DFT results

compound  symmetry  functional  wavenumber of the highest-lying longitudinal polar phonon [cm-1]
AuAl5Te8  P-42m  r2SCAN and r2SCAN+rVV10  365
CdZn2Se3  Cc  r2SCAN and r2SCAN+rVV10  243